DFT results

compound, case, functional, remark, adsorption energy penalty vs. the clean surface (positive = weaker binding) [eV]
Mo((CH3)3CN)2(N(CH3)2)2 adsorbed on Mo(110) precovered with 9.1 NH per nm², A = 1.75 nm², r²SCAN+rVV10//rev-vdW-DF2, the same calculation in rev-vdW-DF2 missed its lab check on clean surfaces; it may split as it lands; it binds differently on the clean surface, 3.99